DFT results

Formula; Space group; Case; Functional; Remark; Result
isolated W adatom on strained Ru(0001) (in-plane εxx = εyy = −1.5%); -; -; transition-state theory on PBEsol with r2SCAN+rVV10's prefactor; not checked against measurements; "surface-diffusion hop rate per path, lowest-barrier direction, 25 °C 40 s⁻¹; surface-diffusion hop rate per path, lowest-barrier direction, 100 °C 5900 s⁻¹; surface-diffusion hop rate per path, lowest-barrier direction, 250 °C 1.7e+06 s⁻¹; surface-diffusion hop rate per path, lowest-barrier direction, 400 °C 4.1e+07 s⁻¹"
the gas-phase dissociative ionization e⁻ + MoCl(NCMe) → MoCl + MeCN⁺ + 2 e⁻; -; NCMe: acetonitrile; ωB97M-V//ωB97X-D3(BJ); "not checked against measurements; unsure, as CCSD(T) disagrees; a ground state's spin is unsure"; reaction threshold energy from thermochemistry at 0 K 13.18 eV
amorphous Ga-Zn oxide (Ga:Zn = 5:1); -; "O atom (bonded to 3 Ga; 3.18 Å from the defect) at interstitial H (charge +1; as a hydroxyl; nearest metals Ga at 2.4 Å, Ga at 2.6 Å, Ga at 2.6 Å, Ga at 2.8 Å and Ga at 3.4 Å)"; DFT-r2SCAN; "such values missed their lab check; a learned potential made the glass; includes a lasting rearrangement of the glass"; "¹⁷O quadrupole coupling C_Q (eQV_zz/h) 6.26 MHz; asymmetry ηQ of the quadrupole coupling tensor 0.50"
hexagonal InNiLa; #189; relaxed using the r2SCAN functional; r2SCAN + Boltzmann transport with a constant mean free path; not checked against measurements; "Δρ⊥/ρ0 (orbital, averaged over three axes, Bλ = 100 T·nm) 2.5 %; Δρ⊥/ρ0 (orbital, averaged over three axes, Bλ = 1000 T·nm) 65 %; longitudinal orbital MR (three-axis average, field × mean free path = 100 T nm) 1.4 %; longitudinal orbital MR (three-axis average, field × mean free path = 1000 T nm) 25 %"
reactant complex of the gas-phase ligand exchange WH2Cp2 + AlCl3 → WHCp2Cl + AlHCl2; -; singlet spin state; PW6B95-D3(BJ)//ωB97X-D3(BJ); not checked against measurements; enthalpy relative to the separated reactants at 298 K -161.5 kJ mol⁻¹
gas-phase DEA reaction HCO + e⁻ → CH + O⁻; -; -; PBE0-D3(BJ)//ωB97X-D3(BJ); not checked against measurements; reaction threshold energy from thermochemistry at 0 K 7.01 eV
amorphous SiO2 with 4.1 OH per nm²; -; "etch step (*O)SiF3 + PF3(g) → *OPF2 + SiF4(g) (PF3 breaking the last Si-O back bond; once the site has reacted with 2 HF), at the Si that starts bonded to F at 1.56, F at 1.57, F at 1.57 and O at 1.60 Å, whose 1.60 Å bond breaks, 1.45 nm² cell"; r2SCAN+rVV10; "one patch of a glass that a learned potential made; one site of one small amorphous model; the surface is metastable, as it has a lower form"; "ZPE(TS) − ZPE(adsorbed reactant) -0.02 eV; zero-point vibrational energy (ZPVE) contribution to the transition state energy relative to isolated reactants 0.01 eV; zero-point vibrational energy (ZPVE) correction to the pre-reaction adsorption energy 0.02 eV; zero-point energy correction to the reaction energy from separated reactants to separated products 0.00 eV"
3C-silicon carbide; #216; Al_C defect, q = +1, 2S = 2, no scattering by free electrons or holes; r2SCAN + T-matrix and Boltzmann transport; "this method missed its lab check on dopants that give free carriers; the defect's scattering is probably a little low; leaves out scattering by the defect's spin or reorientation; may not be converged in the phonon mesh; rough, as its electronic state depends on the k-points"; "defect density threshold for 10% suppression of κph at T = 300 K 1.6e+18 cm⁻³; defect density threshold for 50% suppression of κph at T = 300 K 4e+19 cm⁻³"
diamond cubic silicon; #227; Ge_i defect, total spin moment of 0 μB in the +2 charge state and 1 μB in the +1 charge state; HISS; "one charge is never the lowest (negative U); from an extrapolated curve; such values missed their lab check"; "reorganisation energy λ for q = +1, starting at the q = +2 equilibrium geometry 0.18 eV; Huang–Rhys factor for lattice relaxation after the charge-state change +2 → +1, evaluated in charge state +1 15"
neutral Si atom interacting with a neutral Ar atom in vacuum; -; lowest state found, positive when the dipole vector (− to +) points toward Ar; scalar-relativistic r2SCAN; -; dipole moment at R = 2.8 Å 1.08 D
acetone adsorbed on hydroxylated anatase TiO2(001), with 4.7 terminal OH per nm²; -; coverage 0.78 per nm², reacted: C3H7O2 (with OH from the surface, on Ti); rev-vdW-DF2//r2SCAN+rVV10; "not checked against measurements; the real surface's reconstruction is left out; other products may be lower"; reactive chemisorption energy, gas-phase reference (negative = exothermic) -0.80 eV
a-Al2O3 functionalized with OH at 7.2 groups/nm²; -; Si atom (bonded to 3 Cl and Si) of intact adsorbed Si2Cl6, adsorbed at an areal density of 0.90/nm²; r2SCAN+rVV10; "one small patch, and a learned potential made the glass; the surface is metastable, as it has a lower form; a bond of the surface opens"; "minimum bond distance r_min(Si–Cl) 2.03 angstrom; distance from Si to its farthest bonded Cl neighbor 2.08 angstrom; interatomic distance between bonded Si atoms 2.37 angstrom; height z (z = 0 at the top heavy atom of the adsorbate-free surface) 1.4 angstrom"
amorphous SiBCN with 8 at.% H (Si28B24N54C8H10 model); -; reaction B-C + NH3 → B-NH2 + H-C of one molecule with one B-C bond, minimum over the sampled bonds of this type; r2SCAN on r2SCAN+rVV10 geometries; "barely checked against measurements; the glass is a bond-switching model; this glass's gap and easiest reactions may be those of defects; probably about 0.2 eV too low, to judge by coupled cluster on molecules"; TS energy (relative to the isolated molecule and bare glass) 0.01 eV
hexagonal tantalum nitride; #187; freestanding (11-20) thin film (t = 1.76 nm), number of atomic layers: 12, T: 300 K, transport axis: [1-100]; DFT-r2SCAN; "not checked against measurements; magnetic here, unlike the bulk, perhaps spuriously"; "ballistic conductance per unit width at E − EF = -0.2 eV 4.16 G₀/nm; ballistic conductance per unit width at E − EF = -0.1 eV 3.10 G₀/nm; ballistic conductance per unit width at E − EF = +0.1 eV 2.49 G₀/nm; ballistic conductance per unit width at E − EF = +0.2 eV 2.38 G₀/nm"
CHCHCH adsorbed on Si-terminated t-MoSi2(112); -; -; r2SCAN+rVV10//rev-vdW-DF2; the same calculation in rev-vdW-DF2 missed its lab check; formation energy ΔEf with respect to gaseous CH4 and H2 3.51 eV
unsupported 8-cation-layer (011) slab cleaved from ferroelectric o-ZrO2 (Pca21); -; polar axis c, in-plane lattice relaxed, with areas as cut, with 1 × (OH⁻ added on the positive face and H⁺ added on the negative face) per 38 Å² cell; r2SCAN+rVV10; not checked against measurements; "vertical distance from cation layer 1 to cation layer 2, counted from the surface with positive bound charge 1.390 angstrom; vertical distance from cation layer 2 to cation layer 3, counted from the surface with positive bound charge 2.008 angstrom; vertical distance from cation layer 3 to cation layer 4, counted from the surface with positive bound charge 1.756 angstrom; vertical distance from cation layer 4 to cation layer 5, counted from the surface with positive bound charge 1.851 angstrom; vertical distance from cation layer 5 to cation layer 6, counted from the surface with positive bound charge 1.771 angstrom; vertical distance from cation layer 6 to cation layer 7, counted from the surface with positive bound charge 1.891 angstrom"